First-principles data

BaSnGe3O9 in P-6c2 was studied in r2SCAN, where its elastic constant C$_{11}$ equals 152 GPa, its elastic constant C$_{12}$ equals 66.7 GPa, its elastic constant C$_{13}$ equals 79.5 GPa, its elastic constant C$_{33}$ equals 186 GPa and its elastic constant C$_{44}$ equals 40.4 GPa.

Within r²SCAN+U and HSE06, ScTi$_{2}$O$_{5}$ in Cc, No. 9 is found to have an elastic constant C$_{44}$ of 89.7 GPa, an elastic constant C$_{55}$ of 81.3 GPa, an elastic constant C$_{66}$ of 93.1 GPa, an elastic constant C$_{15}$ of 27.1 GPa, an elastic constant C$_{25}$ of 10.5 GPa and an elastic constant C$_{35}$ of -11.1 GPa.

W3MoSe8 in P-6m2 was studied in r²SCAN+rVV10 and r²SCAN, where its elastic constant C$_{11}$ equals 199 GPa, its elastic constant C$_{12}$ equals 43.4 GPa, its elastic constant C$_{13}$ equals 11.1 GPa, its elastic constant C$_{33}$ equals 48.3 GPa and its elastic constant C$_{44}$ equals 16.1 GPa.

Cu2B2SeS3 in C2 was studied in r2SCAN, where its elastic constant C$_{44}$ equals 82.9 GPa, its elastic constant C$_{55}$ equals 54.8 GPa, its elastic constant C$_{66}$ equals 85.0 GPa, its elastic constant C$_{15}$ equals -23.2 GPa, its elastic constant C$_{25}$ equals 1.7 GPa and its elastic constant C$_{35}$ equals 16.1 GPa.

Within r2SCAN, Cu$_{2}$ZnGeSe$_{2}$S$_{2}$ in Pmn2$_{1}$, No. 31 is found to have an elastic constant C$_{44}$ of 28.3 GPa, an elastic constant C$_{55}$ of 27.7 GPa and an elastic constant C$_{66}$ of 30.2 GPa.

Sr2P6O17 in P21 was studied in r2SCAN, where its elastic constant C$_{46}$ equals -1.4 GPa.

ZnMo$_{2}$O$_{7}$ in P2$_{1}$, No. 4 was studied in r2SCAN, where its elastic constant C$_{46}$ equals 0.5 GPa.

Within r2SCAN, wurtzite-derived Zn$_{3}$MoN$_{4}$ is found to have an elastic constant C$_{44}$ of 57.2 GPa, an elastic constant C$_{55}$ of 58.8 GPa and an elastic constant C$_{66}$ of 61.5 GPa.

Within r²SCAN and HSE06, Bi$_{13}$O$_{20}$ in I23, No. 197 is found to have an elastic constant C$_{11}$ of 123 GPa, an elastic constant C$_{12}$ of 25.2 GPa and an elastic constant C$_{44}$ of 25.5 GPa.

Within r2SCAN, MgBeS$_{2}$ in Cm, No. 8 is found to have an elastic constant C$_{46}$ of 10.1 GPa.

KSr$_{4}$(BO$_{3}$)$_{3}$ in Ama2, No. 40 was studied in r2SCAN, where its elastic constant C$_{11}$ equals 166 GPa, its elastic constant C$_{12}$ equals 51.1 GPa, its elastic constant C$_{13}$ equals 51.4 GPa, its elastic constant C$_{22}$ equals 124 GPa, its elastic constant C$_{23}$ equals 54.5 GPa and its elastic constant C$_{33}$ equals 162 GPa.

Within r2SCAN, RbOH·H$_{2}$O in Cmc2$_{1}$, No. 36 is found to have an elastic constant C$_{44}$ of 8.7 GPa, an elastic constant C$_{55}$ of 6.2 GPa and an elastic constant C$_{66}$ of 22.3 GPa.

half-Heusler LiZnAs in F$\bar{4}$3m, No. 216 was studied in r2SCAN, where its elastic constant C$_{11}$ equals 115 GPa, its elastic constant C$_{12}$ equals 34.2 GPa and its elastic constant C$_{44}$ equals 51.7 GPa.

Bi$_{3}$GaS$_{6}$ in Cmc2$_{1}$, No. 36 was studied in r²SCAN+rVV10 and r²SCAN, where its elastic constant C$_{11}$ equals 99.1 GPa, its elastic constant C$_{12}$ equals 32.9 GPa, its elastic constant C$_{13}$ equals 56.4 GPa, its elastic constant C$_{22}$ equals 88.5 GPa, its elastic constant C$_{23}$ equals 44.6 GPa and its elastic constant C$_{33}$ equals 103 GPa.

PbBi$_{2}$Nb$_{2}$O$_{9}$ in Cmc2$_{1}$, No. 36 was studied in r2SCAN, where its elastic constant C$_{44}$ equals 15.8 GPa, its elastic constant C$_{55}$ equals 56.8 GPa and its elastic constant C$_{66}$ equals 55.1 GPa.

Within r²SCAN+rVV10 and r²SCAN, WTeSe in P-6m2 is found to have an elastic constant C$_{11}$ of 172 GPa, an elastic constant C$_{12}$ of 32.8 GPa, an elastic constant C$_{13}$ of 11.2 GPa, an elastic constant C$_{33}$ of 47.1 GPa and an elastic constant C$_{44}$ of 17.5 GPa.

A-site-ordered spinel CuInCr$_{4}$S$_{8}$ was studied in r²SCAN and PBEsol+U, where its elastic constant C$_{11}$ equals 135 GPa, its elastic constant C$_{12}$ equals 70.7 GPa and its elastic constant C$_{44}$ equals 48.2 GPa.

MgZn$_{3}$W$_{4}$O$_{16}$ in P2, No. 3 was studied in r2SCAN, where its elastic constant C$_{11}$ equals 298 GPa, its elastic constant C$_{12}$ equals 119 GPa, its elastic constant C$_{13}$ equals 116 GPa, its elastic constant C$_{22}$ equals 221 GPa, its elastic constant C$_{23}$ equals 104 GPa and its elastic constant C$_{33}$ equals 246 GPa.

ZnGeAsP in Cc was studied in r2SCAN, where its elastic constant C$_{46}$ equals -0.3 GPa.

ferroelectric NaNO$_{2}$ was studied in r2SCAN, where its elastic constant C$_{11}$ equals 37.3 GPa, its elastic constant C$_{12}$ equals 24.7 GPa, its elastic constant C$_{13}$ equals 11.7 GPa, its elastic constant C$_{22}$ equals 78.9 GPa, its elastic constant C$_{23}$ equals 15.0 GPa and its elastic constant C$_{33}$ equals 71.5 GPa.

Within r2SCAN, K$_{3}$Na$_{2}$LiTeO$_{6}$ in Cc, No. 9 is found to have an elastic constant C$_{46}$ of -1.3 GPa.

Within r²SCAN+rVV10 and r²SCAN, AgGaSe$_{2}$ in P$\bar{4}$m2, No. 115 is found to have an elastic constant C$_{11}$ of 95.1 GPa, an elastic constant C$_{12}$ of 30.8 GPa, an elastic constant C$_{13}$ of 53.3 GPa, an elastic constant C$_{33}$ of 90.2 GPa, an elastic constant C$_{44}$ of 17.9 GPa and an elastic constant C$_{66}$ of 7.9 GPa.

Within r²SCAN+rVV10 and r²SCAN, In$_{2}$AlAs$_{3}$ in I$\bar{4}$m2, No. 119 is found to have an elastic constant C$_{11}$ of 117 GPa, an elastic constant C$_{12}$ of 29.2 GPa, an elastic constant C$_{13}$ of 51.2 GPa, an elastic constant C$_{33}$ of 93.3 GPa, an elastic constant C$_{44}$ of 43.0 GPa and an elastic constant C$_{66}$ of 22.0 GPa.

Within r²SCAN and HSE06, La3CoSiS7 in P63 is found to have an elastic constant C$_{11}$ of 110 GPa, an elastic constant C$_{12}$ of 43.6 GPa, an elastic constant C$_{13}$ of 49.5 GPa, an elastic constant C$_{33}$ of 103 GPa and an elastic constant C$_{44}$ of 37.2 GPa.

Sr$_{2}$ScAlO$_{5}$ in Ima2, No. 46 was studied in r2SCAN, where its elastic constant C$_{44}$ equals 76.3 GPa, its elastic constant C$_{55}$ equals 54.5 GPa and its elastic constant C$_{66}$ equals 68.9 GPa.

Within r2SCAN, orthorhombic ZnSiN$_{2}$ in Pna2$_{1}$, No. 33 is found to have an elastic constant C$_{44}$ of 120 GPa, an elastic constant C$_{55}$ of 102 GPa and an elastic constant C$_{66}$ of 134 GPa.

Ba$_{2}$MgBi$_{2}$ in Cmc2$_{1}$, No. 36 was studied in r²SCAN+rVV10 and r²SCAN, where its elastic constant C$_{11}$ equals 62.8 GPa, its elastic constant C$_{12}$ equals 20.7 GPa, its elastic constant C$_{13}$ equals 21.8 GPa, its elastic constant C$_{22}$ equals 47.7 GPa, its elastic constant C$_{23}$ equals 21.2 GPa and its elastic constant C$_{33}$ equals 35.2 GPa.

HgCdTe2 in Cm was studied in r²SCAN+rVV10 and r²SCAN, where its elastic constant C$_{46}$ equals 4.6 GPa.

Zr$_{2}$NiRuBi$_{2}$ in I$\bar{4}$2d, No. 122 was studied in r2SCAN, where its elastic constant C$_{11}$ equals 222 GPa, its elastic constant C$_{12}$ equals 79.9 GPa, its elastic constant C$_{13}$ equals 80.0 GPa, its elastic constant C$_{33}$ equals 221 GPa, its elastic constant C$_{44}$ equals 54.9 GPa and its elastic constant C$_{66}$ equals 54.4 GPa.

Within r²SCAN and PBEsol+U, ZrV$_{2}$Se$_{4}$ in Cm, No. 8 is found to have an elastic constant C$_{11}$ of 118 GPa, an elastic constant C$_{12}$ of 32.9 GPa, an elastic constant C$_{13}$ of 39.5 GPa, an elastic constant C$_{22}$ of 119 GPa, an elastic constant C$_{23}$ of 40.1 GPa and an elastic constant C$_{33}$ of 122 GPa.

CdZnS2 in Pmc21 was studied in r2SCAN, where its elastic constant C$_{44}$ equals 21.4 GPa, its elastic constant C$_{55}$ equals 20.1 GPa and its elastic constant C$_{66}$ equals 21.2 GPa.

Within r²SCAN+U and HSE06, SrFeRhO$_{6}$ in P312, No. 149 is found to have an elastic constant C$_{11}$ of 213 GPa, an elastic constant C$_{12}$ of 106 GPa, an elastic constant C$_{13}$ of 61.2 GPa, an elastic constant C$_{33}$ of 113 GPa, an elastic constant C$_{44}$ of 40.0 GPa and an elastic constant C$_{15}$ of -17.5 GPa.